Simulation summary

crystal & symmetry & case & method & remark & result & experiment \\
\hline
Y6Lu2O & Fm-3m & - & r2SCAN meta-GGA & - & ρ_calc 5.895 g cm⁻³; average nearest-neighbor distance 2.663 Å; lattice parameter a 10.04 Å; mean separation ⟨d⟩ between lutetium and its 12 closest neighbors 3.553 Å & - \\
monoclinic LaY5Sb6 & C2/m & - & WC & doubtful: it includes the strain energy of another functional's geometry & formation enthalpy -1.22 eV atom⁻¹ & - \\
monoclinic CaZnTeO5 & C2/c & - & GGA-PBEsol & - & cell volume per atom 13.0 A^3/atom & - \\
(10-10) B8 barium oxide surface & - & film thickness 6.5 Å & mBEEF & doubtful: it includes the strain energy of another functional's geometry & surface formation energy 0.55 J/m² & - \\
tetragonal TiTaRu6 & P4/mmm & neutral antisite Ru on the Ta sublattice (Ru(Ta)), vs. pure elements, 32 atoms/cell & r2SCAN+SOC & - & formation energy E_f 0.90 eV & - \\
Ni8N & Fm-3m & (111) surface, 16.4 Å film & HSE06 hybrid DFT & - & net magnetic moment μ 0.65 Bohr magnetons per atom & - \\
Nb2VC2 & - & (001) film, about 11 Å thick (on the ordered crystal's own axes), with Cr for the outermost V & HSE06 hybrid DFT & - & DOS near EF (about ±0.2 eV) 0.324 states/eV per atom; spin polarization P close to the Fermi level 15.42 %; maximum local spin moment 2.709 μB & - \\
FrRb2Br3 & P-3m1 & neutral Br vacancy (next to 3 Fr and 3 Rb), 24-atom cell, from the pure elements & HSE06 hybrid DFT & doubtful: it includes the strain energy of another functional's geometry & formation energy E_f 4.17 eV & - \\
(100) tetragonal Mn2Ga3 surface & P4/m & film thickness 9.0 Å & HSE06 hybrid DFT & - & workfunction 4.31 eV & - \\
(110) monoclinic Ba2Sn3O8 surface & C2/m & film thickness 17.1 Å & GGA-PBEsol & - & theoretical smallest direct gap 2.101 eV & - \\
YScMn2CSi2 & Cm & (010) surface, 3.7 Å film & GGA-PBEsol & doubtful: this method may have relaxed the cell to another structure than the given one & workfunction 3.96 eV & - \\
monoclinic Rb3LuSc2Po6 & C2/m & - & LDA (VWN) & doubtful & electron effective mass m* 0.61 m0 & - \\
monoclinic Ge5Se6 & C2/m & - & r2SCAN meta-GGA & - & DOS near EF (about ±0.4 eV) 0.382 states/eV per atom & - \\
Sr2PdAg & P4/mmm & - & MVS & - & DOS near EF (about ±0.2 eV) 0.501 states/eV per atom; average vF 5.885 10⁵ m/s & - \\
NbRh2Al3 & - & (110) thin film, film thickness ~8 Å, plane indexed on the ordered lattice, Cu replacing the outermost Al atoms & HSE06 hybrid DFT & - & DOS near EF (about ±0.2 eV) 0.380 states/eV per atom & - \\
rhombohedral Ca2Pt3Cu & R-3m & neutral Ca vacancy defect (v(Ca)), supercell of 24 atoms & HSE06 hybrid DFT & - & DOS near EF (about ±0.4 eV) 0.365 states/eV per atom & - \\
HfZrTiPd2Ni2As4 & Pm & Sb substituting for As (8-fold site), 1 in 16 & r2SCAN meta-GGA & - & lattice parameter a 6.465 Å; b-axis length 3.841 Å; c 7.377 Å; average nearest-neighbor distance at the 8-coordinate dopant site 2.729 Å; atomic volume change ΔΩ/Ω0 0.905 % & - \\
WPt6Ag & P4/mmm & - & HSE06 hybrid DFT & - & DOS near EF (about ±0.4 eV) 0.473 states/eV per atom & - \\
orthorhombic La2NiGaSi2 & Imm2 & - & HSE03 & - & theoretical band gap Eg 0.00 eV & - \\
trigonal Be6Cd2Zn4Te11Br & P3m1 & dopants on mutually distant sites & r2SCAN meta-GGA & - & shortest Br···Br pair distance d_min 5.966 Å & - \\
(111) vacancy-ordered double perovskite rubidium hexachlorozirconate surface & - & film thickness 5.8 Å & BEEF-vdW & - & valence band maximum below the vacuum level 7.30 eV & - \\
rhombohedral Cu2SnBr6 & R-3 & isolated sheet, 4-layer-thick film & HISS & - & theoretical smallest direct gap 2.148 eV & - \\
(100) monoclinic In2AlAs3 surface & C2 & film thickness 12.6 Å & BLYP & - & electron affinity (EA) 3.72 eV & - \\
(100) orthorhombic Mn3Ga2Al surface & Cmmm & film thickness 7.6 Å & DFT-LDA & doubtful: it includes the strain energy of another functional's geometry & surface formation energy 2.37 J/m² & - \\
cubic Mg2VO4 & Fd-3m & - & r2SCAN meta-GGA & - & net magnetic moment μ 0.14 Bohr magnetons per atom & - \\
orthorhombic tin dioxide & Pnma & - & r2SCAN meta-GGA & - & theoretical widest gap in the density of states around EF 2.169 eV; theoretical energy separation between the highest filled and lowest empty states 2.169 eV & SnO2 (phase not stated): band gap 3.5 eV (before swift heavy ion irradiation) \\
(110) cubic HfPdZn2 surface & F-43m & film thickness 4.4 Å & MS-PBEl & - & DOS near EF (about ±0.2 eV) 0.668 states/eV per atom & - \\
orthorhombic NiAu6Cu5 & Immm & - & EAM (force field) & - & cell volume per atom 14.3 A^3/atom & - \\
tetragonal Mg2RuPt9 & P4/mmm & Fe incorporated on the Ru sublattice (Fe(Ru)), substitution level 1/4 & r2SCAN meta-GGA & doubtful: the cells may be in different spin or electronic states, so their differences needn't come from the stated change & substitution energy E_sub -1.82 eV & - \\
rhombohedral CrGa4 & R-3m & - & rMS-RPBEl & - & DOS near EF (about ±0.4 eV) 0.239 states/eV per atom & - \\
AuAlS2 & R-3m & (11-20) surface, 12.3 Å film & r2SCAN meta-GGA & - & surface formation energy 0.58 J/m² & - \\
Nb3Ir & Pm-3n & - & r2SCAN-L & - & DOS near EF (about ±0.4 eV) 0.773 states/eV per atom & - \\